{"formula": "AlH3", "sg": "Pnnm", "case": "-3% biaxial strain in the (010) plane", "xc": "PET-OMat-S+D3(BJ) (machine-learned potential)", "energy difference ΔE with respect to the unstrained lattice [meV atom⁻¹]": 5.427, "half-trace of the in-plane stress tensor (compression negative) [GPa]": -3.161}